Calculated properties

We ran HSE06 ΔSCF on r2SCAN+rVV10 geometries on a C atom (in a molecule with no bond to the surface; bonded to 3 H and C; one of 2 alike) of intact adsorbed tricarbonyl(2,3-dimethylbutadiene)ruthenium on amorphous Al2O3 with 7.2 OH per nm² (coverage 0.90 per nm²) (remark: not checked against measurements; one small patch, and a learned potential made the glass; the surface is metastable, as it has a lower form) and found that its core-level C 1s binding-energy shift (relative to C bonded to 3 H and C in gaseous Ru(dmbd)(CO)3) is -0.56 eV.